Relaxed structures from a DFT study of the etch step CHF3(g) → CHF2 (on 1 P) + F (on 1 Ga) (CHF3 breaking its C-F bond) on bare GaP(110)

They can include metastable forms and reference structures, such as a clean host or a free molecule. Learned potentials proposed many of the starting structures, and made any amorphous part.

A slab (CF3Ga30HP30), relaxed in r2SCAN+rVV10 with the first 24 atoms held:
65
Lattice="11.5331 0 0 0 10.8735 0 0 0 25" pbc="T T F"
P 1.923 1.507 6
P 5.767 1.509 6
P 9.61 1.507 6
P 1.922 6.945 6.001
P 5.767 6.945 6
P 9.611 6.945 6.001
Ga 0 0.376 6.609
Ga 3.845 0.375 6.609
Ga 7.688 0.375 6.609
Ga 0 5.812 6.609
Ga 3.845 5.813 6.609
Ga 7.689 5.813 6.609
Ga 1.923 2.694 8.055
Ga 5.767 2.695 8.055
Ga 9.611 2.694 8.055
P 0 4.058 8.123
P 3.844 4.06 8.124
P 7.689 4.06 8.124
Ga 1.922 8.131 8.055
Ga 5.767 8.131 8.055
Ga 9.611 8.131 8.055
P 0 9.496 8.125
P 3.844 9.496 8.125
P 7.689 9.496 8.125
Ga 7.689 -0.001 10.05
P 1.921 1.377 10.043
P 5.767 1.378 10.044
P 9.612 1.378 10.045
Ga -0.001 5.442 10.043
Ga 3.844 5.441 10.043
Ga 7.69 5.442 10.044
P 1.922 6.822 10.05
P 5.766 6.82 10.047
P 9.611 6.822 10.047
Ga 0.001 10.872 10.049
Ga 3.844 10.872 10.052
Ga 1.915 2.69 12.03
Ga 5.769 2.687 12.035
Ga 9.612 2.692 12.032
P 3.843 4.045 11.95
P 7.69 4.054 11.958
P 11.531 4.059 11.959
Ga 1.928 8.136 12.043
Ga 5.762 8.139 12.034
Ga 9.612 8.134 12.04
P 0.002 9.497 11.978
P 3.844 9.506 11.981
P 7.688 9.498 11.979
Ga 0.003 0.382 13.493
Ga 3.843 0.365 13.535
Ga 7.685 0.38 13.498
Ga 0 5.801 13.485
Ga 3.84 5.786 13.466
Ga 7.705 5.796 13.48
P 1.917 1.528 14.086
P 5.769 1.524 14.094
P 9.611 1.514 14.093
P 1.929 6.926 14.092
P 5.767 6.913 14.07
P 9.615 6.94 14.096
F 3.566 9.826 15.64
H 4.429 8.141 16.317
F 5.553 9.789 16.527
C 4.358 9.2 16.563
F 3.81 9.406 17.755

A slab (CF3Ga30HP30), relaxed in r2SCAN+rVV10 with the first 24 atoms held:
65
Lattice="11.5331 0 0 0 10.8735 0 0 0 25" pbc="T T F"
P 1.923 1.507 6
P 5.767 1.509 6
P 9.61 1.507 6
P 1.922 6.945 6.001
P 5.767 6.945 6
P 9.611 6.945 6.001
Ga 0 0.376 6.609
Ga 3.845 0.375 6.609
Ga 7.688 0.375 6.609
Ga 0 5.812 6.609
Ga 3.845 5.813 6.609
Ga 7.689 5.813 6.609
Ga 1.923 2.694 8.055
Ga 5.767 2.695 8.055
Ga 9.611 2.694 8.055
P 0 4.058 8.123
P 3.844 4.06 8.124
P 7.689 4.06 8.124
Ga 1.922 8.131 8.055
Ga 5.767 8.131 8.055
Ga 9.611 8.131 8.055
P 0 9.496 8.125
P 3.844 9.496 8.125
P 7.689 9.496 8.125
Ga 0.002 0.002 10.048
Ga 3.846 0.001 10.047
Ga 7.686 0.002 10.047
P 1.924 1.381 10.045
P 5.766 1.382 10.047
P 9.611 1.379 10.046
Ga 3.846 5.439 10.047
Ga 7.691 5.439 10.046
Ga 11.531 5.439 10.045
P 1.922 6.817 10.047
P 5.768 6.819 10.047
P 9.611 6.82 10.045
Ga 1.923 2.7 12.031
Ga 5.768 2.694 12.038
Ga 9.614 2.693 12.035
P -0.001 4.059 11.965
P 3.847 4.061 11.968
P 7.691 4.056 11.965
Ga 1.924 8.13 12.04
Ga 5.767 8.13 12.039
Ga 9.611 8.133 12.036
P 0.002 9.496 11.972
P 3.845 9.491 11.96
P 7.688 9.497 11.971
Ga 3.846 0.342 13.504
Ga 0.002 0.373 13.494
Ga 7.69 0.374 13.492
Ga -0.001 5.811 13.483
Ga 3.846 5.812 13.488
Ga 7.689 5.809 13.481
P 1.927 1.513 14.079
P 5.764 1.505 14.088
P 9.613 1.509 14.095
P 1.921 6.94 14.096
P 5.77 6.944 14.096
P 9.609 6.943 14.091
F 3.796 9.751 15.562
F 1.953 9.935 16.704
C 3.252 10.222 16.725
H 3.421 0.424 16.797
F 3.827 9.564 17.724
